Computed values

## carbon interstitial (C_i) in the vicinity of the SiO2–4H-SiC(1-100) interface, 1.2 Å into the amorphous SiO2 from interface 2, bonded to 1 C + 3 Si at charge +2, bonded to 4 Si at charge -2
r²SCAN results
remark: one site in one model; one charge is only metastable; includes a wider rearrangement of the stack; its rebonding leaves an atom further out short of a bond; the defect moves or rebonds away from this site; its depth differs with its charge; the same calculation in HSE06 missed its lab check
defect level (+2/+1) above E_V of 4H-SiC: -0.23 eV